Calculated properties

PbSbSe2I in C2/m was studied in HSE06 hybrid DFT, where its shortest I–X distance (X in the first shell) equals 3.177 Å and its longest I bond length in the first coordination shell equals 3.177 Å.

Within HSE06 hybrid DFT, C4H7I2NTe2 in Cc is found to have a shortest I–X distance (X in the first shell) of 2.773 Å and a longest I bond length in the first coordination shell of 3.558 Å.

A sheet of FeCoPI (biaxial strain ε∥ = +2%) was studied in r2SCAN meta-GGA (remark: doubtful), where its shortest I–X distance (X in the first shell) equals 2.475 Å and its longest I bond length in the first coordination shell equals 2.485 Å.